Formula, Method, Remark, "Reaction energy relative to isolated adsorbed species, without coadsorbate interactions [eV]"
CH3CH2CH2CH(a) → CH3CH2CH2C(a) + H(a) on CoSi2(110)-Co/Si, rev-vdW-DF2, not checked against measurements, 0.42